r2SCAN meta-GGA predicts that CaAl2Ge2 (P-3m1) has an E_form of -0.48 eV atom⁻¹.
G0W0 from r2SCAN gives P4S5 (tetraphosphorus pentasulfide) (P2_1) (start: r²SCAN) a lowest direct QP gap from one-shot GW starting from r2SCAN of 3.83 eV and a ΔE_g (direct minus fundamental, G0W0 from r²SCAN) of 0.04 eV.
r2SCAN meta-GGA gives Hf4Sn2CN (P-3m1) a density of 11.97 g cm⁻³, a signed distance to the hull of all other phases (positive above) of 34 meV per atom, an E_coh of 6.51 eV atom⁻¹ and a density of states at the Fermi level of 0.32 per eV per atom.
HSEsol predicts that Cs12Pb11CuBr24Cl12 (P-1) has an E_form of -1.44 eV atom⁻¹.
r2SCAN+U gives MnSeO3 (manganese(II) selenite) (P2_1/c) an E_form of -1.45 eV atom⁻¹. As measured, MnSeO3 (amorphous) has a formation enthalpy of -165.9 kcal/mol (298 K, solution calorimetry).
r2SCAN+rVV10 predicts that Hg2Nb2O7 (Fd-3m) has an E_form of -2.05 eV atom⁻¹.
r2SCAN meta-GGA predicts that Ag3V4O12 (P2/c) has a density of 4.34 g cm⁻³, a signed distance to the hull of all other phases (positive above) of 29 meV per atom and an E_coh of 5.13 eV atom⁻¹.
r2SCAN (on a learned potential's structures, which DFT didn't relax again where its forces were small, with any size correction from that potential's own relaxations) predicts that Mg7SiN6 (Ibam) has an E_m (Cu_i, lowest-barrier path) of 0.919 eV.